{"formula": "wurtzite AlN", "sg": "P63mc", "case": "Mn on Al's site, charge +2, spin 1, about C3v symmetry, nucleus: N with 1 Mn at 1.81 Å and 3 Al at 1.97 to 1.98 Å, 1.81 Å from the atom with the most spin", "xc": "r²SCAN on HSE06 geometries", "quadrupolar coupling constant CQ for nitrogen-14 [MHz]": 1.82, "atomic spin population (Voronoi partitioning) [electrons]": 0.005}
{"formula": "beta-Si3N4", "sg": "P63/m", "case": "Rh on Si's site, charge 0, spin 1/2, about Cs symmetry, nucleus: N with 2 Si at 1.71 to 1.72 Å and 1 Rh at 1.84 Å, 1.84 Å from the atom with the most spin", "xc": "r²SCAN on HSE06 geometries", "quadrupolar coupling constant CQ for nitrogen-14 [MHz]": 0.77, "atomic spin population (Voronoi partitioning) [electrons]": 0.082}
{"formula": "hexagonal gallium(III) nitride", "case": "Ca_Ga–B_Ga pair, charge 0, spin 1/2, about Cs symmetry, nucleus: N with 4 Ga at 1.94 to 1.95 Å, 2.99 Å from the atom with the most spin, mean of 2 alike", "xc": "HSE06", "remark": "the sign means little, as η is near 1", "quadrupolar coupling constant CQ for nitrogen-14 [MHz]": -0.12, "asymmetry parameter η": 0.92}
{"formula": "h-boron nitride", "case": "point defect B_N, at the measured lattice, charge +1, spin 1/2, about C1 symmetry, nucleus: N with 3 B at 1.44 to 1.47 Å, 2.56 Å from the atom with the most spin", "xc": "r²SCAN on HSE06 geometries", "remark": "the state is in doubt", "quadrupolar coupling constant CQ for nitrogen-14 [MHz]": -0.29, "atomic spin population (Voronoi partitioning) [electrons]": 0.058}